Computed values

tin niobate (SnNb2O6) [#146], holes in the valence band; HSE06 + spin-orbit coupling; S (300 K, doping 1e+18 cm⁻³) 728 μV K⁻¹; S (300 K, doping 1e+19 cm⁻³) 529 μV K⁻¹; S (300 K, doping 1e+20 cm⁻³) 332 μV K⁻¹; S (300 K, doping 1e+21 cm⁻³) 130 μV K⁻¹